Calculated properties

According to DFT (r2SCAN), a disordered solid solution of MnAlGa (75% Ga) [P4/mmm] has a mean first-shell distance R for Mn–Al pairs of 2.68 Å, a mean first-shell distance R for Mn–Ga pairs of 2.68 Å, an average NN distance d(Al–Al) of 2.76 Å, a mean first-shell distance R for Al–Ga pairs of 2.76 Å and an average NN distance d(Ga–Ga) of 2.79 Å.

At the DFT (r2SCAN) level, a random alloy of Cu2Hg0.75Mn0.25SiSe4 [Pmn21] shows a mean first-shell distance R for Hg–Se pairs of 2.69 Å and a mean first-shell distance R for Mn–Se pairs of 2.57 Å.

At the DFT (r2SCAN) level, a disordered solid solution of Ti3Si0.5As0.5 [P42/n] shows a mean first-shell distance R for Ti–Si pairs of 2.61 Å and a mean first-shell distance R for Ti–As pairs of 2.63 Å.

At the DFT (r2SCAN) level, a disordered solid solution of GdGa0.75Sc0.25O3 [Pnma] shows a mean first-shell distance R for Ga–O pairs of 2.00 Å and a mean first-shell distance R for Sc–O pairs of 2.07 Å.

According to DFT (r2SCAN), a disordered solid solution of Sr3Al2Sn1.5Si0.5 [Immm] has a mean first-shell distance R for Al–Sn pairs of 2.72 Å and a mean first-shell distance R for Al–Si pairs of 2.53 Å.

At the DFT (r2SCAN) level, a disordered solid solution of Be0.5Mn0.5Se [F-43m] shows a mean first-shell distance R for Be–Se pairs of 2.28 Å and a mean first-shell distance R for Mn–Se pairs of 2.50 Å.

According to DFT (r2SCAN), a disordered solid solution of GaPAs (36.4% As) [F-43m] has a mean first-shell distance R for Ga–P pairs of 2.37 Å and a mean first-shell distance R for Ga–As pairs of 2.44 Å.

According to r²SCAN+U, a random alloy of Ni0.75Fe0.25Ta2O6 [P42/mnm] has a mean first-shell distance R for Ni–O pairs of 2.09 Å and a mean first-shell distance R for Fe–O pairs of 2.13 Å.

At the DFT (r2SCAN) level, a disordered solid solution of Sn0.929Si0.071O2 [P42/mnm] shows a mean first-shell distance R for Sn–O pairs of 2.06 Å and a mean first-shell distance R for Si–O pairs of 1.85 Å.

At the DFT (r2SCAN) level, a disordered solid solution of Zr2Si0.75Rh0.25 [I4/mcm] shows a mean first-shell distance R for Zr–Si pairs of 2.82 Å, a mean first-shell distance R for Zr–Rh pairs of 2.83 Å, an average NN distance d(Si–Si) of 2.68 Å, a mean first-shell distance R for Si–Rh pairs of 2.68 Å and an average NN distance d(Rh–Rh) of 2.64 Å.

According to DFT (r2SCAN), a disordered solid solution of LuNb0.75Ta0.25O4 [C2/c] has a mean first-shell distance R for Nb–O pairs of 1.89 Å and a mean first-shell distance R for Ta–O pairs of 1.90 Å.

At the r²SCAN+rVV10 level, a disordered solid solution of As2S2.688Se0.312 [P21/c] shows a mean first-shell distance R for As–S pairs of 2.28 Å and a mean first-shell distance R for As–Se pairs of 2.42 Å.